Simulation summary

| Crystal | System | Theory | Remark | Standard free energy change ΔG° at 25 °C [kJ/mol] |
|---|---|---|---|---|
| aqueous conversion of [Co(C2H7NO)(H2O)4]³⁺ (octahedral, singlet, ligand bound by 1 alcohol OH and 1 amine N, protonated at coordinated alcohol O) to [Co(C2H7NO)(H2O)5]³⁺ (octahedral, singlet, ligand bound by 1 amine N, protonated at alcohol O) | balanced by liquid water; ligand, in any protonation state: ethanolamine | ωB97M-V/SMD//B3LYP-D4 with 12 explicit outer waters and a learned potential's vibrations | not checked against measurements; unsure by about 10 kJ/mol | 24.0 |